slab model of the orthorhombic Pca21 HfO2 (100) surface (free-standing, 6 cation layers), c-axis polarization, 1 NH3 added to each side of the slab, in-plane cell area 25 Å² by HSE06 on r²SCAN+rVV10 geometries (remark: not checked against measurements; the bare film is only metastable; sensitive to the arrangement of H) => ionization potential change ΔI compared with the bare slab (bulk valence band top to vacuum level, both faces averaged) -1.94 eV
amorphous In-Ga-O with In:Ga = 2:1, Ga atom (bonded to 5 O; 3.53 Å from the defect) at an O vacancy holding one H (charge -1; as H on metal; the missing O was bonded to 2 In and 1 Ga; nearest metals Ga at 1.8 Å, In at 2.0 Å, In at 2.4 Å, In at 3.4 Å and In at 3.5 Å) by r2SCAN (remark: not checked against measurements; a learned potential made the glass; it may ionize in a larger cell; metals trap two of the electrons, and in HSE06 such forms are almost never as stable as charge +1; includes a lasting rearrangement of the glass; without the cell's charged background, about 0.2 eV higher per unit of positive charge; with the core hole its sign may differ) => initial-state Ga 1s core-level binding energy shift relative to the Ga average in the defect-free film 0.12 eV, initial-state Ga 1s core-level binding energy shift relative to the same atom in the defect-free structure 0.08 eV
dissociation of MoCl5* into MoCl4* and Cl* on the Si-terminated (112) surface of tetragonal MoSi2 precovered with 4.8 Cl atoms/nm², surface cell area 1.24 nm² by harmonic transition-state theory on r²SCAN+rVV10//rev-vdW-DF2 (remark: the same calculation in rev-vdW-DF2 missed its lab check on clean surfaces' barriers; the surface itself rearranges; the layer rearranges into a higher form than its reference, and a lower one may exist; may be too fast, as any rise to the separated fragments isn't counted) => log10 of the unblocked reaction probability per gas-surface encounter at 300 °C (no blocking by the layer) 0.0
bixbyite indium oxide (Ia-3), Co dopant on an In site, 6-coordinate In site, mean In–O bond length 2.18 Å, spin-only moments 3 μB (charge +1) and 4 μB (charge 0), charge +1 in a higher-lying local minimum by HSE06 (remark: such energies were too low in their lab check) => vertical emission energy for radiative electron capture at charge state +1 0.96 eV